When the Hf1 Zn3 Zr2 (101) surface (P4/mmm) (12.4 Å film) is calculated with r2SCAN+rVV10, the density of states within about 0.2 eV of the Fermi energy is 0.772 states/eV per atom. We ran BLYP on a (001) surface slab of Au1 Ta4 (about 11 Å thick ({110} on the underlying cubic axes), with Mo for the outermost Ta) and found that its density of states within about 0.2 eV of the Fermi energy is 0.882 states/eV per atom. When a (010) surface slab of Ru2 Si1 (about 8 Å thick) is calculated with optB88-vdW, the density of states within about 0.2 eV of the Fermi energy is 0.770 states/eV per atom. When Bi1 Sc5 Se4 (Immm) is calculated with r2SCAN+SOC, the density of states within about 0.2 eV of the Fermi energy is 0.562 states/eV per atom.